## third transition state in the aqueous cleavage of the Si-O bond of Si(OH)3-OH by two HF, 3 further explicit waters, etchant at 1 mol/L, its parts already together, associative path; at this point: Si-O breaks
B3LYP-D4/C-PCM results
Si-O distance (bond to the leaving group): 2.222 Å
magnitude of the imaginary frequency: 138 cm-1

## gaseous CrF3, name: chromium trifluoride
CCSD(T)//ωB97X-D3(BJ) results
remark: not checked against measurements
vertical electron affinity: 1.37 eV
adiabatic electron affinity: 2.41 eV
anion vertical detachment energy: 3.62 eV

## H2 on the (111) surface of rhodium
detailed balance with unit sticking on r²SCAN+rVV10//rev-vdW-DF2 results
remark: the same calculation in rev-vdW-DF2 missed its lab check on binding energies; the slab's lower magnetic state isn't used
log10 of the desorption rate constant in s⁻¹ (200 °C): 7.4
log10 of the desorption rate constant in s⁻¹ (300 °C): 8.6
log10 of the desorption rate constant in s⁻¹ (400 °C): 9.3

## beryllium in No. 194, I3 stacking fault, also called T2, on the (0001) plane
LDA on r²SCAN geometries results
remark: not checked against measurements
fault energy: 458 mJ/m²